Computed values

| formula | space group | case | theory | result |
|---|---|---|---|---|
| Sn4TeS3 | Pm | - | optB86b-vdW | volume 26.7 Å^3/atom |
| Cu32B | Pm-3m | no spin | r²SCAN | ΔHf 0.05 eV atom⁻¹ |